First-principles data

HgSiN2 [P-6m2] was studied in PBE+D3(BJ), where its mean atomic volume equals 14.6 Å³ per atom. Within PET-OMAD-S (machine-learned potential), CuAu-I ordered InGaAs$_2$ is found to have a lowest zone-centre optic mode frequency (negative when imaginary) of 53.43 cm^-1. Within GGA-PBE, orthorhombic ZrNbN$_2$ [Imma] is found to have a near-Fermi-level density of states (DOS, window half-width ≈ 0.4 eV) of 0.390 states/eV per atom. Within GGA-PBE, hexagonal WMo$_3$N$_4$ [P$\bar{6}$m2] (-3% (0001) biaxial strain) is found to have a lattice strain perpendicular to the (0001) planes of 1.678 %. Within GGA-PBE, monoclinic TiPdSi$_2$ [P2$_1$/m] (at 3 GPa) is found to have a near-Fermi-level density of states (DOS, window half-width ≈ 0.2 eV) of 0.324 states/eV per atom. tetragonal Sr$_2$TiIrS$_6$ [I4/m] (at 3 GPa) was studied in GGA-PBE, where its mean atomic volume equals 20.2 Å³ per atom. cubic MnRhNiSn [F$\bar{4}$3m] was studied in RPBE, where its computed energy gap equals 0.00 eV. Zr2Ta2WRe [C2/m] was studied in GGA-PBEsol, where its lowest zone-centre optic mode frequency (negative when imaginary) equals 112.5 cm^-1.